r2SCAN+rVV10 gives Sn(NMe2)4 adsorbed on bare β-Ga2O3(010) (coverage 0.73 per nm², intact) (remark: partly dissociated, with a bond stretched by over 18%; the surface is metastable, as it has a lower form) a shortest Sn-O bond length between adsorbate and surface of 2.06 Å, a shortest N-Ga bond length between adsorbate and surface of 1.96 Å, a maximum change in Sn–N bond length upon adsorption of 0.382 Å, a maximum change in C–N bond length upon adsorption of 0.054 Å and a maximum change in C–H bond length upon adsorption of -0.018 Å.
r2SCAN+rVV10 gives Sn(OMe)4 adsorbed on α-cristobalite SiO2(101) with 4.9 single silanols per nm² (coverage 0.61 per nm², intact) a shortest Sn-O bond length between adsorbate and surface of 2.30 Å, a shortest O-H···O hydrogen bond length, from surface H to acceptor O of 1.60 Å and a maximum change in Sn–O bond length upon adsorption of 0.050 Å.